Calculated properties

We ran VASP (PBEsol, Makov-Payne) on O on a threefold site next to Sn and Nb in HfO₂ at a relative chemical potential Δμ(O) of −3 eV and found that its E_relax for the first trapped electron is 0.662 eV, its optical trap depth E_opt for the first electron is 1.76 eV, its correlation energy U of the defect center is 0.292 eV and its E_binding is -0.00111 eV.